Computed values

CoFe3P8 [P2/m, #10] | r2SCAN | largest atomic moment 0.52 μB | magnetisation 0.01 T | size of the spin polarisation at Fermi level 76 % | lead of parallel spins over the best other order 7 meV per magnetic atom
ZrCa2Br6 [P21/m, #11] | r²SCAN+rVV10 (remark: the magnetic order is undecided) | largest atomic moment 0.21 μB | magnetisation 0.00 T | lead of parallel spins over the best other order -1 meV per magnetic atom
silver diphosphide (AgP2) [P21/c, #14] | r²SCAN+rVV10 | density 5.04 g/cm³ | energy above competing phases -4 meV/atom | cohesive energy 3.46 eV/atom [measured: density = 5.01 g/cm³]
K2P4O11 [Pba2, #32] | r2SCAN | density 2.39 g/cm³ | cohesive energy 5.02 eV/atom
Ir4Os2BaP2 [P4/mmm, #123] | r2SCAN | density 14.43 g/cm³ | cohesive energy 6.44 eV/atom | states at Fermi level 0.44 per eV per atom
NaLiSi [P4/nmm] | PBE | energy of formation 0.0 eV per atom
BiMg4KSb2 [R-3m, #166] | r²SCAN+rVV10 | density 3.99 g/cm³ | energy above competing phases 6 meV/atom | cohesive energy 2.58 eV/atom
FeO2H2F [Cc, #9] | r2SCAN | density 3.61 g/cm³ | energy above competing phases 11 meV/atom | cohesive energy 4.22 eV/atom